DFT results

Q: What does r2SCAN with HSE06 band edges give for the V_Ge defect in lutetium pyrogermanate (Lu₂Ge₂O₇) (P1̄) (site multiplicity 2, Wyckoff letter i, coordinates 0.3, 0.33, 0.73) (remark: further charges may be stable)?
A: The unpaired electrons (charge +3) is 1, the unpaired electrons (charge +2) is 0.00, the unpaired electrons (charge +1) is 1, the unpaired electrons (charge 0) is 0.00, the unpaired electrons (charge -2) is 0.00 and the unpaired electrons (charge -3) is 1.

Q: What does r2SCAN with HSE06 band edges give for interstitial Li in CaCN2 (R-3m) (in the growth that favours it most) (remark: further charges may be stable)?
A: The formation energy with Fermi level at valence band top (charge +1) is -2.33 eV.

Q: What does DFT-HSE06 give for Nᵢ migration in wurtzite beryllium oxide (3- charge state) (remark: this method missed its lab check)?
A: The migration barrier (in all three dimensions) is 2.91 eV.

Task: estimate the DFT-HSE06 result for a monoclinic potassium holmium double tungstate(221̄) slab (terminated by O over KWO, from the bulk band edges) (remark: 4f levels left out).
Answer: electron affinity 2.78 eV

Q: What does DFT-HSE06 give for the V_Te defect in Bi₄GeTe₇ (P3̄m1) (2d position, fractional coordinates 1/3, 2/3, 0.65) (remark: further charges may be stable)?
A: The transition level above valence band (+2/0) is 0.55 eV, the transition level below conduction band (+2/0) is 0.40 eV, the transition level above valence band (0/-2) is 0.72 eV and the transition level below conduction band (0/-2) is 0.23 eV.

Q: What does DFT-r2SCAN give for a random mixed crystal of CuAl₀.₉Sc₀.₁O₂ (R3̄m)?
A: The mixing energy is 17.7 meV/atom, the interaction parameter is 0.789 eV per shared site, the density is 5.08 g/cm³ and the volume above Vegard's law is 0.0 %.

Q: What does r2SCAN with HSE06 band edges give for the F_S defect in Ga₂Ag₂TeS₃ (C2) (Wyckoff position 4c at (0.25, 0.71, 0.7), growth conditions giving the defect its lowest formation energy)?
A: The formation energy with Fermi level at valence band top (charge +1) is 0.04 eV, the formation energy with Fermi level at valence band top (charge 0) is 1.74 eV and the formation energy with Fermi level at valence band top (charge -1) is 3.07 eV.

Q: What does DFT-r2SCAN give for Ni-vacancy-assisted migration of Ni-site vanadium in fcc nickel?
A: The migration barrier (in all three dimensions) is 1.16 eV, the top of the highest hop in which the guest moves is 0.96 eV, the activation energy of diffusion is 2.69 eV, the vacancy formation energy is 1.52 eV and the solute-vacancy binding energy (positive if they attract) is -0.01 eV.
When Ni (phase not stated) is measured, the activation energy of diffusion is 66.5 kcal/mol (polycrystal, for V, 1073 to 1573 K, radiotracer).